Computed values

According to transition-state theory on optB88-vdW//r²SCAN+rVV10 (no better than guessing on published processes), the initial uptake of RuO4 with no inhibitor on clean Ru(0001) compared with amorphous HfO2 with an OH density of 6.7 nm⁻² (precursor partial pressure 10 Pa) (remark: r2SCAN+rVV10 missed its lab check on sticking probabilities; first steps on ideal surfaces, not a film's selectivity; one patch of a glass that a learned potential made; the limits are for a further step that takes 1 s or no time; this approach missed its lab check on selectivity; uptake on Ru(0001) may be too high) has a minimum log10 ratio of the uptake rate on Ru(0001) to that on HfO2 at 150 °C of 11.0, a minimum log10 ratio of the uptake rate on Ru(0001) to that on HfO2 at 250 °C of 9.8, a minimum log10 ratio of the uptake rate on Ru(0001) to that on HfO2 at 350 °C of 8.9, an upper limit of the log10 uptake-rate ratio Ru(0001)/HfO2 at 150 °C of 19.7, an upper limit of the log10 uptake-rate ratio Ru(0001)/HfO2 at 250 °C of 19.4 and an upper limit of the log10 uptake-rate ratio Ru(0001)/HfO2 at 350 °C of 19.1.